DFT results

HSE06 run on Ni3Pt5Si8Ge8 (I4/mmm) (remark: doubtful: it includes the strain energy of another functional's geometry) finished: NiSiGe–PtSiGe mixing energy (P4/mmm endmembers as reference) = 16.01 meV/atom